| compound | symmetry | system | expt. | theory | remark | result |
|---|---|---|---|---|---|---|
| LaYN2 | C2/m | - | - | PBE | - | unit-cell parameter a 11.97 Å; cell parameter along the b axis 3.606 Å; c-axis length 6.305 Å; crystal density 6.349 g/cm³; average nearest-neighbour interatomic distance 2.481 Å |
| Pt2GeSi | P4/mmm | on the lattice of Ni2GeSi | - | PBE | - | average nearest-neighbour interatomic distance 2.518 Å; mean Pt-site bond distance (CN = 13) 2.665 Å |
| Mg3Zn3S5Se | P3m1 | -1.5% uniaxial strain along [11-20] | - | r²SCAN | - | volume 21.4 Å3/atom |
| FePt3 | P4/mmm | - | FePt3 (disordered fcc, Fm-3m): saturation moment per atom = 1 μB (disordered by cold working, low temperature) | LAK | - | magnetization M 0.00 μB per atom |
| ordered Ca0.5Sr0.5SnO3 | Fm-3m | - | - | LDA | doubtful: it includes the strain energy of another functional's geometry | ΔE relative to P4/mmm 1.35 meV atom⁻¹ |
| RuIrO4 | P-42_1m | -1.5% equibiaxial strain in (110) | - | r²SCAN | - | volume 10.4 Å3/atom |
| oldhamite (calcium sulphide) | - | +2.4% (111) biaxial strain, out-of-plane dimension fixed | - | PBE | - | minimum optical phonon frequency ω_min at the Γ point (imaginary modes negative) 190.5 cm⁻¹; mean clamped-ion dielectric constant 4.902; long-wavelength refractive index n∞ averaged over polarisation directions 2.214; Δn (ne − no) -0.011 |
| Sr2MnReBi4 | I-4m2 | - | - | PET-OMat-S (machine-learned potential) | - | volume 28.7 Å3/atom |